Calculated properties

Compound & Space group & System & Theory & Calculated band-gap energy [eV] \\
\hline
CoNi3Ge2Si2 & P4mm & +1.6% uniaxial strain along [001], other dimensions held & SCAN & 0.00 \\